An In atom (bonded to 6 O; 2.94 Å from the defect) at an O vacancy holding two H (charge 0; as two H on metals; the missing O was bonded to 3 In and 1 Zn; nearest metals Zn at 1.9 Å, In at 2.2 Å, In at 2.2 Å, In at 2.3 Å and Zn at 3.0 Å) in InGaZnO4 in the amorphous phase was studied in LAK on r2SCAN geometries (remark: such values missed their lab check, which had only other elements; a learned potential made the glass), where its ¹¹⁵In nuclear quadrupole coupling constant (C_Q) equals -285 MHz.